Relaxed structures from a DFT study of MoBr4 adsorbed on Si-terminated Mo3Si(110) precovered with 14.8 H per nm²

They can include metastable forms and reference structures, such as a clean host or a free molecule. Learned potentials proposed many of the starting structures, and made any amorphous part.

A slab (Br4H20Mo49Si24), relaxed in rev-vdW-DF2 with the first 32 atoms held:
97
Lattice="11.9807 0 0 -3.9936 11.2955 0 0 0 22.5" pbc="T T F"
Si 5.99 0 6
Si 9.984 1.412 6
Si 1.997 2.824 6
Si 5.99 4.236 6
Si -1.997 5.648 6
Si 1.997 7.06 6
Si 5.99 8.472 6
Si -1.997 9.884 6
Mo 0.499 0.706 6.865
Mo 3.494 0.706 6.865
Mo -0.499 3.53 6.865
Mo 8.486 3.53 6.865
Mo 4.493 6.354 6.865
Mo 7.488 6.354 6.865
Mo 0.499 9.178 6.865
Mo 3.494 9.178 6.865
Mo 7.987 0.706 7.729
Mo 5.99 2.118 7.729
Mo 3.994 3.53 7.729
Mo 1.997 4.942 7.729
Mo 0 6.354 7.729
Mo -1.997 7.766 7.729
Mo 7.987 9.178 7.729
Mo 5.99 10.589 7.729
Mo 1.498 2.118 8.594
Mo 10.483 2.118 8.594
Mo 6.489 4.942 8.594
Mo 9.485 4.942 8.594
Mo 2.496 7.766 8.594
Mo 5.491 7.766 8.594
Mo -1.498 10.589 8.594
Mo 1.498 10.589 8.594
Si 11.973 0.001 9.429
Si 3.989 1.41 9.444
Si 7.988 2.839 9.406
Si -0.003 4.225 9.411
Si 7.99 7.056 9.406
Si 3.997 9.881 9.435
Si 3.989 5.639 9.451
Si -0.013 8.458 9.451
Mo 9.453 0.619 10.301
Mo 6.525 0.765 10.255
Mo 5.405 3.491 10.323
Mo 1.476 6.298 10.304
Mo -1.456 6.403 10.349
Mo -2.528 9.131 10.303
Mo 6.534 9.242 10.346
Mo 2.542 3.575 10.351
Mo 1.984 0.7 11.104
Mo -0.006 2.091 11.148
Mo 9.975 3.509 11.142
Mo 5.988 6.366 11.125
Mo 4.014 7.775 11.113
Mo 1.989 9.168 11.131
Mo 7.977 4.93 11.156
Mo -0.015 10.567 11.16
Mo 4.424 1.994 12.149
Mo 7.59 2.232 12.072
Mo 0.381 4.781 12.065
Mo 8.391 7.597 12.061
Mo 4.409 10.505 12.136
Mo -0.425 7.851 12.34
Mo 7.566 10.67 12.267
Mo 3.569 5.044 12.424
H 3.228 0.488 12.525
H 0.688 0.979 12.53
H 8.686 3.794 12.535
H 4.679 6.641 12.524
H 3.333 8.882 12.518
Si 6.071 0.107 12.61
H -0.729 3.289 12.562
H 7.288 6.076 12.563
H 0.676 9.446 12.58
Si 1.856 6.881 12.664
Si -2.09 9.661 12.732
Si 9.931 1.269 12.77
Si 5.943 4.089 12.752
Si 2.023 2.976 12.877
Si -1.89 5.781 12.922
Si 6.169 8.573 12.881
H 4.754 4.943 13.727
H 2.935 6.215 13.749
H 0.797 7.653 13.747
H -3.166 10.481 13.705
H 0.446 4.825 13.793
H 8.347 7.636 13.792
H 6.972 10.167 13.818
H 3.067 4.239 13.863
H -1.034 7.315 13.866
H 1.743 2.383 14.225
H 5.699 8.141 14.236
Mo 7.179 1.601 14.315
H 9.734 5.261 14.274
Br 4.58 1.565 14.867
Br 3.933 10.421 14.873
Br 9.706 2.007 15.129
Br 6.844 4.081 15.178

A slab (Br4H20Mo49Si24), relaxed in rev-vdW-DF2 with the first 32 atoms held:
97
Lattice="11.9807 0 0 -3.9936 11.2955 0 0 0 22.5" pbc="T T F"
Si 5.99 0 6
Si 9.984 1.412 6
Si 1.997 2.824 6
Si 5.99 4.236 6
Si -1.997 5.648 6
Si 1.997 7.06 6
Si 5.99 8.472 6
Si -1.997 9.884 6
Mo 0.499 0.706 6.865
Mo 3.494 0.706 6.865
Mo -0.499 3.53 6.865
Mo 8.486 3.53 6.865
Mo 4.493 6.354 6.865
Mo 7.488 6.354 6.865
Mo 0.499 9.178 6.865
Mo 3.494 9.178 6.865
Mo 7.987 0.706 7.729
Mo 5.99 2.118 7.729
Mo 3.994 3.53 7.729
Mo 1.997 4.942 7.729
Mo 0 6.354 7.729
Mo -1.997 7.766 7.729
Mo 7.987 9.178 7.729
Mo 5.99 10.589 7.729
Mo 1.498 2.118 8.594
Mo 10.483 2.118 8.594
Mo 6.489 4.942 8.594
Mo 9.485 4.942 8.594
Mo 2.496 7.766 8.594
Mo 5.491 7.766 8.594
Mo -1.498 10.589 8.594
Mo 1.498 10.589 8.594
Si 11.972 0 9.438
Si 3.993 1.42 9.43
Si 7.998 2.834 9.406
Si 0.004 4.239 9.425
Si 7.979 7.055 9.407
Si 3.989 9.873 9.448
Si 3.991 5.641 9.462
Si -0.007 8.46 9.451
Mo 9.459 0.619 10.309
Mo 6.535 0.758 10.257
Mo 5.43 3.469 10.296
Mo 2.528 3.584 10.32
Mo 1.473 6.334 10.319
Mo -1.454 6.396 10.33
Mo -2.536 9.132 10.302
Mo 6.525 9.243 10.352
Mo 1.987 0.719 11.112
Mo 7.981 4.936 11.146
Mo 5.98 6.359 11.139
Mo 3.987 7.772 11.144
Mo -0.007 10.601 11.098
Mo 0 2.113 11.164
Mo 9.983 3.524 11.15
Mo 1.958 9.188 11.179
Mo 4.445 1.998 12.134
Mo 7.585 2.23 12.07
Mo 0.433 4.848 12.097
Mo 8.383 7.605 12.063
Mo 4.413 10.509 12.144
Mo 3.613 4.976 12.216
Mo -0.458 7.903 12.261
Mo 7.545 10.685 12.296
H 3.27 0.446 12.507
H 0.689 0.994 12.54
H 8.683 3.795 12.531
H 4.608 6.584 12.546
H 3.37 8.888 12.531
Si 6.045 0.079 12.622
H -0.69 3.365 12.564
H 7.328 6.063 12.562
Si 5.935 4.111 12.739
Si -2.121 9.73 12.655
Si 9.927 1.303 12.779
Si 2.054 2.974 12.843
Si -1.873 5.844 12.915
Si 1.904 6.898 12.856
H 1.069 8.623 12.928
Si 6.148 8.566 12.881
H -0.99 9.005 13.671
H -3.153 10.467 13.725
H 0.453 4.88 13.83
H -0.63 7.232 13.845
H 8.413 7.696 13.79
H 6.914 10.198 13.832
H 3.311 4.665 14.042
H 3.801 5.36 14.06
H 1.783 2.439 14.222
H 2.322 7.278 14.243
H 5.689 8.142 14.243
Mo 7.142 1.627 14.308
H 9.768 5.322 14.271
Br 4.556 1.554 14.871
Br 3.926 10.461 14.878
Br 9.645 2.077 15.146
Br 6.712 4.163 15.106

A slab (Br4H20Mo49Si24), relaxed in rev-vdW-DF2 with the first 32 atoms held:
97
Lattice="11.9807 0 0 -3.9936 11.2955 0 0 0 22.5" pbc="T T F"
Si 5.99 0 6
Si 9.984 1.412 6
Si 1.997 2.824 6
Si 5.99 4.236 6
Si -1.997 5.648 6
Si 1.997 7.06 6
Si 5.99 8.472 6
Si -1.997 9.884 6
Mo 0.499 0.706 6.865
Mo 3.494 0.706 6.865
Mo -0.499 3.53 6.865
Mo 8.486 3.53 6.865
Mo 4.493 6.354 6.865
Mo 7.488 6.354 6.865
Mo 0.499 9.178 6.865
Mo 3.494 9.178 6.865
Mo 7.987 0.706 7.729
Mo 5.99 2.118 7.729
Mo 3.994 3.53 7.729
Mo 1.997 4.942 7.729
Mo 0 6.354 7.729
Mo -1.997 7.766 7.729
Mo 7.987 9.178 7.729
Mo 5.99 10.589 7.729
Mo 1.498 2.118 8.594
Mo 10.483 2.118 8.594
Mo 6.489 4.942 8.594
Mo 9.485 4.942 8.594
Mo 2.496 7.766 8.594
Mo 5.491 7.766 8.594
Mo -1.498 10.589 8.594
Mo 1.498 10.589 8.594
Si 11.979 -0.001 9.43
Si 3.988 1.415 9.442
Si 7.992 2.841 9.406
Si -0.006 4.226 9.414
Si 3.981 5.638 9.45
Si 7.993 7.055 9.4
Si 4 9.887 9.428
Si -0.01 8.458 9.456
Mo 9.452 0.621 10.304
Mo 6.527 0.772 10.253
Mo 5.412 3.493 10.319
Mo 1.458 6.314 10.305
Mo -2.514 9.115 10.316
Mo 6.535 9.246 10.35
Mo 2.535 3.572 10.351
Mo -1.456 6.4 10.352
Mo 1.986 0.705 11.117
Mo -0.009 2.089 11.15
Mo 9.968 3.513 11.144
Mo 5.964 6.385 11.113
Mo 4.034 7.768 11.112
Mo 1.999 9.168 11.133
Mo 0.005 10.58 11.135
Mo 7.954 4.931 11.159
Mo 4.431 2.015 12.143
Mo 7.588 2.23 12.077
Mo 0.383 4.792 12.064
Mo 8.377 7.589 12.059
Mo 4.411 10.49 12.128
Mo 7.532 10.657 12.281
Mo 3.564 5.058 12.353
H 3.261 0.466 12.523
H 0.689 0.986 12.532
H 8.679 3.796 12.527
Mo -0.418 7.874 12.471
H 3.337 8.883 12.512
Si 6.071 0.112 12.605
H -0.718 3.298 12.558
H 7.277 6.069 12.551
Si 1.901 6.906 12.643
H 0.692 9.449 12.572
Si 5.931 4.122 12.748
Si -2.132 9.715 12.669
Si 9.928 1.287 12.77
Si 2.041 3.023 12.89
Si -1.914 5.764 12.91
Si 6.117 8.521 12.882
H 4.852 5.171 13.575
H 3.027 6.256 13.682
H -3.177 10.446 13.726
H 3.109 4.282 13.839
H 0.459 4.806 13.792
H 0.887 7.644 13.778
H 8.384 7.69 13.787
H -1.063 9.017 13.784
H 6.878 10.142 13.8
H -0.98 7.073 13.892
H 1.758 2.415 14.23
H 9.694 5.219 14.249
Mo 7.164 1.602 14.316
H 5.706 8.133 14.273
Br 4.568 1.551 14.868
Br 3.924 10.42 14.866
Br 9.676 2.019 15.145
Br 6.79 4.094 15.152

A slab (Br4H20Mo49Si24), relaxed in rev-vdW-DF2 with the first 32 atoms held:
97
Lattice="11.9807 0 0 -3.9936 11.2955 0 0 0 22.5" pbc="T T F"
Si 5.99 0 6
Si 9.984 1.412 6
Si 1.997 2.824 6
Si 5.99 4.236 6
Si -1.997 5.648 6
Si 1.997 7.06 6
Si 5.99 8.472 6
Si -1.997 9.884 6
Mo 0.499 0.706 6.865
Mo 3.494 0.706 6.865
Mo -0.499 3.53 6.865
Mo 8.486 3.53 6.865
Mo 4.493 6.354 6.865
Mo 7.488 6.354 6.865
Mo 0.499 9.178 6.865
Mo 3.494 9.178 6.865
Mo 7.987 0.706 7.729
Mo 5.99 2.118 7.729
Mo 3.994 3.53 7.729
Mo 1.997 4.942 7.729
Mo 0 6.354 7.729
Mo -1.997 7.766 7.729
Mo 7.987 9.178 7.729
Mo 5.99 10.589 7.729
Mo 1.498 2.118 8.594
Mo 10.483 2.118 8.594
Mo 6.489 4.942 8.594
Mo 9.485 4.942 8.594
Mo 2.496 7.766 8.594
Mo 5.491 7.766 8.594
Mo -1.498 10.589 8.594
Mo 1.498 10.589 8.594
Si 11.976 0.003 9.432
Si 3.989 1.417 9.44
Si 7.99 2.841 9.409
Si 0 4.224 9.411
Si 7.985 7.055 9.405
Si 3.996 9.883 9.434
Si 3.99 5.64 9.452
Si -0.01 8.453 9.476
Mo 9.456 0.619 10.305
Mo 6.529 0.767 10.251
Mo 5.407 3.493 10.323
Mo 1.48 6.294 10.299
Mo -1.46 6.399 10.341
Mo -2.535 9.128 10.301
Mo 6.53 9.249 10.35
Mo 2.544 3.575 10.355
Mo 1.988 0.71 11.11
Mo 9.976 3.515 11.144
Mo 5.991 6.367 11.123
Mo 4.019 7.778 11.11
Mo 2 9.178 11.141
Mo -0.002 10.591 11.136
Mo -0.006 2.093 11.153
Mo 7.978 4.931 11.159
Mo 7.591 2.236 12.073
Mo 0.38 4.775 12.063
Mo 8.382 7.587 12.065
Mo 4.408 10.505 12.141
Mo 4.424 2.006 12.151
Mo -0.412 7.889 12.291
Mo 7.556 10.671 12.284
Mo 3.561 5.053 12.422
H 3.245 0.459 12.532
H 0.695 0.987 12.535
H 8.689 3.795 12.54
H 4.673 6.648 12.521
H 3.356 8.876 12.527
Si 6.071 0.116 12.607
H -0.739 3.295 12.569
H 7.278 6.064 12.57
H 0.686 9.447 12.575
Si 1.829 6.893 12.659
Si -2.119 9.672 12.67
Si 9.929 1.276 12.774
Si 5.935 4.095 12.755
Si 2.023 2.98 12.886
Si -1.893 5.79 12.916
Si 6.158 8.566 12.88
H 4.74 4.963 13.729
H 2.916 6.245 13.736
H -3.125 10.46 13.716
H 0.46 4.828 13.788
H 0.664 7.498 13.757
H 8.404 7.708 13.79
H -1.136 8.797 13.751
H 6.923 10.175 13.82
H 3.055 4.257 13.864
H 1.74 2.394 14.236
H 5.695 8.131 14.236
Mo 7.175 1.608 14.316
H 9.736 5.26 14.271
Br 4.578 1.561 14.875
Br 3.918 10.425 14.882
Br 9.694 2.012 15.137
Br 6.83 4.089 15.177

A slab (Br4H20Mo49Si24), relaxed in rev-vdW-DF2 with the first 32 atoms held:
97
Lattice="11.9807 0 0 -3.9936 11.2955 0 0 0 22.5" pbc="T T F"
Si 5.99 0 6
Si 9.984 1.412 6
Si 1.997 2.824 6
Si 5.99 4.236 6
Si -1.997 5.648 6
Si 1.997 7.06 6
Si 5.99 8.472 6
Si -1.997 9.884 6
Mo 0.499 0.706 6.865
Mo 3.494 0.706 6.865
Mo -0.499 3.53 6.865
Mo 8.486 3.53 6.865
Mo 4.493 6.354 6.865
Mo 7.488 6.354 6.865
Mo 0.499 9.178 6.865
Mo 3.494 9.178 6.865
Mo 7.987 0.706 7.729
Mo 5.99 2.118 7.729
Mo 3.994 3.53 7.729
Mo 1.997 4.942 7.729
Mo 0 6.354 7.729
Mo -1.997 7.766 7.729
Mo 7.987 9.178 7.729
Mo 5.99 10.589 7.729
Mo 1.498 2.118 8.594
Mo 10.483 2.118 8.594
Mo 6.489 4.942 8.594
Mo 9.485 4.942 8.594
Mo 2.496 7.766 8.594
Mo 5.491 7.766 8.594
Mo -1.498 10.589 8.594
Mo 1.498 10.589 8.594
Si 11.972 0 9.439
Si 3.994 1.419 9.429
Si 7.999 2.835 9.407
Si 0.004 4.24 9.426
Si 7.98 7.056 9.407
Si 3.989 9.873 9.448
Si 3.99 5.641 9.462
Si -0.007 8.46 9.451
Mo 9.459 0.621 10.309
Mo 6.536 0.759 10.258
Mo 5.434 3.468 10.297
Mo 2.533 3.58 10.321
Mo 1.472 6.334 10.319
Mo -1.453 6.395 10.33
Mo -2.535 9.132 10.303
Mo 6.525 9.245 10.351
Mo 1.988 0.719 11.112
Mo 7.983 4.938 11.148
Mo 5.984 6.363 11.136
Mo 3.988 7.774 11.145
Mo -0.006 10.602 11.099
Mo 0.002 2.115 11.164
Mo 9.984 3.525 11.152
Mo 1.958 9.191 11.178
Mo 4.436 1.997 12.137
Mo 7.584 2.23 12.072
Mo 0.434 4.844 12.099
Mo 8.384 7.605 12.064
Mo 4.414 10.51 12.144
Mo 3.611 4.979 12.203
Mo -0.455 7.902 12.263
Mo 7.547 10.686 12.296
H 3.267 0.44 12.511
H 0.688 0.996 12.542
H 8.683 3.796 12.533
H 4.609 6.596 12.536
H 3.369 8.895 12.528
Si 6.045 0.082 12.623
H -0.692 3.363 12.566
H 7.324 6.067 12.563
Si 5.934 4.11 12.732
Si -2.119 9.728 12.656
Si 9.929 1.303 12.778
Si 2.052 2.966 12.845
Si -1.872 5.843 12.916
Si 1.905 6.902 12.852
H 1.069 8.632 12.926
Si 6.15 8.569 12.881
H -0.988 9.005 13.672
H -3.151 10.469 13.725
H 0.456 4.867 13.831
H -0.63 7.227 13.845
H 8.418 7.699 13.791
H 6.92 10.202 13.834
H 3.209 5.043 14.053
H 4.051 5.03 14.05
H 1.78 2.44 14.229
H 2.332 7.289 14.235
H 5.691 8.144 14.242
Mo 7.144 1.627 14.311
H 9.77 5.322 14.273
Br 4.558 1.567 14.868
Br 3.927 10.461 14.878
Br 9.648 2.074 15.145
Br 6.727 4.166 15.104

A slab (H20Mo48Si24), relaxed in rev-vdW-DF2 with the first 32 atoms held:
92
Lattice="11.9807 0 0 -3.9936 11.2955 0 0 0 22.5" pbc="T T F"
Si 5.99 0 6
Si 9.984 1.412 6
Si 1.997 2.824 6
Si 5.99 4.236 6
Si -1.997 5.648 6
Si 1.997 7.06 6
Si 5.99 8.472 6
Si -1.997 9.884 6
Mo 0.499 0.706 6.865
Mo 3.494 0.706 6.865
Mo -0.499 3.53 6.865
Mo 8.486 3.53 6.865
Mo 4.493 6.354 6.865
Mo 7.488 6.354 6.865
Mo 0.499 9.178 6.865
Mo 3.494 9.178 6.865
Mo 7.987 0.706 7.729
Mo 5.99 2.118 7.729
Mo 3.994 3.53 7.729
Mo 1.997 4.942 7.729
Mo 0 6.354 7.729
Mo -1.997 7.766 7.729
Mo 7.987 9.178 7.729
Mo 5.99 10.589 7.729
Mo 1.498 2.118 8.594
Mo 10.483 2.118 8.594
Mo 6.489 4.942 8.594
Mo 9.485 4.942 8.594
Mo 2.496 7.766 8.594
Mo 5.491 7.766 8.594
Mo -1.498 10.589 8.594
Mo 1.498 10.589 8.594
Si 3.982 1.407 9.421
Si 7.991 2.837 9.42
Si -0.009 4.222 9.419
Si 3.971 5.642 9.443
Si 7.99 7.049 9.406
Si 3.997 9.878 9.409
Si -3.988 11.286 9.427
Si -0.008 8.461 9.457
Mo 9.454 0.613 10.299
Mo 6.555 0.794 10.306
Mo 5.399 3.484 10.301
Mo 2.513 3.596 10.343
Mo 1.444 6.312 10.309
Mo -2.517 9.103 10.319
Mo 6.558 9.233 10.345
Mo -1.462 6.391 10.351
Mo 1.988 0.701 11.123
Mo -0.024 2.074 11.14
Mo 9.948 3.498 11.129
Mo 7.948 4.908 11.148
Mo 5.951 6.365 11.098
Mo 4.025 7.765 11.117
Mo 2.007 9.186 11.136
Mo 0.016 10.59 11.132
Mo 4.434 2.018 12.013
Mo 4.423 10.492 12.023
Mo 7.543 2.168 12.137
Mo 0.372 4.771 12.08
Mo 8.361 7.568 12.077
Mo 7.54 10.65 12.314
Mo 3.567 5.051 12.367
H 3.25 0.473 12.524
H 0.677 0.969 12.532
H -0.714 3.27 12.549
H 8.668 3.765 12.51
H 7.245 6.062 12.539
Mo -0.423 7.855 12.472
H 3.357 8.875 12.518
H 0.671 9.407 12.548
Si 1.905 6.89 12.637
Si 6.08 0.121 12.692
Si 9.868 1.249 12.738
Si 5.913 4.037 12.698
Si -2.129 9.704 12.656
Si 2.035 3.021 12.873
Si -1.925 5.744 12.906
Si 6.115 8.509 12.862
H 4.946 5.08 13.604
H 3.013 6.23 13.696
H -3.196 10.419 13.728
H 0.437 4.773 13.809
H 0.893 7.63 13.769
H 8.366 7.642 13.806
H -1.068 9.011 13.776
H 6.905 10.186 13.849
H 3.136 4.27 13.854
H -0.982 7.061 13.898
H 1.868 2.35 14.203
H 9.678 5.196 14.245
H 5.607 8.226 14.248
